DFT results

crystal & space group & case & theory & hole conductivity effective mass (directional harmonic mean) [m0] & total energy per atom referenced to zero strain [meV atom⁻¹] & applied uniaxial stress (σ > 0 for tension) [GPa] \\
\hline
monoclinic ordered In$_{0.2}$Al$_{0.8}$P$_{0.5}$Sb$_{0.5}$ & Cm & under uniaxial strain of +1.5% in the [010] direction & r2SCAN & 0.339 & 1.743 & 1.447 \\